[r2SCAN+rVV10 and r2SCAN] In3AsSe2S in Pmn21: C44 = 19.2 GPa, C55 = 22.7 GPa, C66 = 5.1 GPa
[r2SCAN and HSE06] ReTb3O7 in Amm2: C44 = 83.5 GPa, C55 = 61.2 GPa, C66 = 93.0 GPa